First-principles data

compound & system & method & remark & avg. ICOHP (Si–Si back bonds, intact), before modification, surface Si binding 2 added N [eV] & ⟨ICOHP⟩ of intact Si–Si backbonds, after modification, surface Si with 2 added N [eV] \\
\hline
initially bare Si(100), with buckled dimers (p(2×2)), after adsorbing 6.8 N per nm² & 1.18 nm² cell & r2SCAN+rVV10 & a rebuilt layer, which a real surface needn't reach; from a provisional projection & -5.51 & -5.71 \\